DFT results

| compound | system | method | remark | result |
|---|---|---|---|---|
| amorphous indium-gallium oxide (1:2 In:Ga) | O atom (bonded to 1 In and 2 Ga at 1.90 to 2.06 Å), quenched sample no. 1, free of defects | r2SCAN with semicore states | such values missed their lab check; a learned potential made the glass | quadrupole coupling C_Q of ¹⁷O 5.36 MHz |
| CH2CH(CH2)O(ads) → CH2CHCH2(ads) + O(ads) on the Rh(211) surface | - | rev-vdW-DF2 | not checked against measurements | reaction energy (each species adsorbed separately) -1.40 eV |
| the reactant complex of the gas-phase ligand exchange Al(CH3CH(CH3)O)(CH3)2 + AlCl3 → Al(CH3)2Cl + Al(CH3CH(CH3)O)Cl2 | singlet | ωB97X-D3(BJ) | - | Al-O distance (bond that the reaction breaks) 1.68 Å; Al-O Mayer bond order (bond that the reaction breaks) 1.22; Al-Cl distance (bond that the reaction breaks) 2.24 Å; Al-Cl Mayer bond order (bond that the reaction breaks) 0.73; Al-Cl distance (bond that the reaction forms) 2.30 Å; Al-Cl Mayer bond order (bond that the reaction forms) 0.60 |
| In-Ga-Zn oxide (amorphous, 2:3:1 metal atomic ratio) | O atom (bonded to 2 Ga and 1 Zn at 1.85 to 1.97 Å), quenched sample no. 1, free of defects | r2SCAN with semicore states | such values missed their lab check; a learned potential made the glass | quadrupole coupling C_Q of ¹⁷O 5.46 MHz |